Simulation summary

r2SCAN+rVV10 run on Pb-doped m-ZrO2 (P21/c), 6.25 cat% Pb, with 3.12% compensating O vacancies, zero pressure, one Zr30Pb2O62 SQS finished: Z*(Pb), mean = 3.32 e, Z*(Zr), mean = 5.32 e, Z*(O), mean = -2.68 e